Calculated properties

α-cristobalite SiO2(101) with 4.9 single silanols per nm², reaction O-MoOCl3* + H2O → O-MoOCl2(OH)* + HCl (co-reactant's ligand exchange; following O-H* + MoOCl4 → O-MoOCl3* + HCl; the grafted Mo is bonded to one O of the surface), 1.63 nm² cell | HSE06-D3(BJ)//r²SCAN+rVV10 (remark: r2SCAN+rVV10 missed its lab check on barriers) | surface reaction barrier from the adsorbed reactant, E_act: 0.68 eV | ΔE‡ measured from the infinitely separated reactants: -0.18 eV | reverse activation energy from the adsorbed products: 0.05 eV | overall barrier height, largest energy difference between any state and a later, higher one, counting desorption: 1.16 eV
Si(100)-(2×1), with one H on each dimer atom, etch step (*Si)2(*SiH)SiCl + H2O(g) → (*Si)2SiCl(OH) + *SiH2 (H2O breaking the Si-Si dimer bond), 1.18 nm² cell | HSE06-D3(BJ)//r²SCAN+rVV10 with a ωB97M-V cluster correction (remark: r2SCAN+rVV10 missed its lab check on barriers) | E(TS) − E(adsorbed reactants): 1.37 eV | transition-state energy minus the sum of the isolated reactant energies: 1.15 eV | backward barrier: 2.14 eV | overall activation barrier ΔE‡ (largest uphill difference between any state and a subsequent one): 1.37 eV
clean Si(001)-(2×1) surface, reaction SiH4(g) → SiH3* + H* (dissociative adsorption) at neighbouring atoms of two dimers in one row (bare Ge and bare Ge), 2.36 nm² surface cell | rev-vdW-DF2//r²SCAN+rVV10 (remark: r2SCAN+rVV10 missed its lab check on barriers; a state with two lone dangling bonds may have a lower, spin-polarized form) | surface reaction barrier from the adsorbed reactant, E_act: 0.59 eV | ΔE‡ measured from the infinitely separated reactants: 0.26 eV | reverse activation barrier E_a(rev): 1.29 eV | E_a,overall (largest energy increase from any state to a later one): 0.59 eV